the reaction RhCl(PF3)2* + Al* → Rh(PF3)2* + AlCl* on the Rh(111) surface was studied in RPBE//rev-vdW-DF2 (remark: the top lies below the separated reactants or products), where its activation barrier from the separately adsorbed reactants equals -0.14 eV.
TiI4 adsorbed on bare α-Al2O3(0001) (coverage 0.73 per nm², intact) was studied in r²SCAN+rVV10 (remark: partly dissociated, with a bond stretched by over 18%; at best metastable, as a reacted form is lower in r2SCAN+rVV10), where its shortest bond from adsorbate I to surface Al equals 2.61 Å, its shortest bond from adsorbate Ti to surface O equals 1.97 Å and its largest change in I-Ti bond length on adsorption equals 0.596 Å.
Within optB88-vdW//rev-vdW-DF2, the reaction CoCl* → Co* + Cl* on Al/Co-terminated CoAl(110) (remark: this method puts whole depositions too far uphill; the program warned about an electronic state) is found to have a reaction energy (each species adsorbed separately) of 0.03 eV.
near-interface oxygen vacancy in a-SiO2/a-InGaZnO4, structural model 2 (3.4 Å into the amorphous InGaZnO4 from interface 2, total charge 0, reaction: the O vacancy + H2 → 2 H on its cations) was studied in HSE06 + transition-state theory with a kT/h prefactor (remark: one path at one site in one model; not checked against measurements), where its log10 of the zero-point-corrected forward rate per second (at 125 °C) equals 7.2, its log10 of the zero-point-corrected forward rate per second (at 400 °C) equals 9.7, its log10 of the zero-point-corrected reverse rate per second (at 125 °C) equals 3.5 and its log10 of the zero-point-corrected reverse rate per second (at 400 °C) equals 7.6.
Within r²SCAN ΔSCF on r²SCAN+rVV10 geometries, an O atom (bonded to O and 2 Hf of the surface) of adsorbed atomic O on hydroxyl-covered monoclinic HfO2(-111) with OH densities of 2.3 nm⁻² (terminal) and 2.3 nm⁻² (bridging) (coverage 0.76 per nm²) (remark: its lab check passed, but had no case like this; less sure, as electrons probably drifted into a level that the hole pulls down) is found to have a core-level O 1s binding energy (from the vacuum level of the adsorbate-free surface, calibrated to one measured line) of 537.43 eV, a core-level O 1s binding-energy shift (relative to the substrate's own line) of 2.23 eV and a final-state (screening) part of the O 1s shift (relative to the substrate's own line) of 0.28 eV.
GaH(NH2)2⁻(g) → GaH(NH2)(g) + NH2⁻(g) was studied in ωB97M-V//ωB97X-D3(BJ) (remark: not checked against measurements; the ion is at best metastable), where its dissociation energy at 0 K equals 2.84 eV.
An O atom (of a hydroxyl; neighbours Ga at 1.86 Å (which has 4 O), Ga at 1.90 Å (5 O); H at 0.983 Å; 0.98 Å from the defect) at interstitial H (charge +1; as a hydroxyl; nearest metals Ga at 2.4 Å, Ga at 2.6 Å, Ga at 2.6 Å, Ga at 2.8 Å and Ga at 3.4 Å) in amorphous ternary oxide containing gallium and zinc in a mole ratio of 5 to 1 was studied in r²SCAN ΔSCF (remark: a learned potential made the glass; includes a lasting rearrangement of the glass; without the cell's charged background, about 0.2 eV higher per unit of positive charge), where its core-level O 1s binding-energy shift (relative to its element's mean in the defect-free film) equals 1.34 eV.
Within HSE06, wurtzite AlN alloyed with La at 8.33% of cation sites, with La filling contiguous (0001) planes in turn (stress-free, Al44La4N48 cell, single domain) (remark: not checked against measurements) is found to have a piezoelectric constant e33 of 1.58 C/m², a piezoelectric constant e31 of -0.54 C/m², a piezoelectric constant e15 of -0.48 C/m² and a piezoelectric constant e31,f of a clamped film of -1.07 C/m².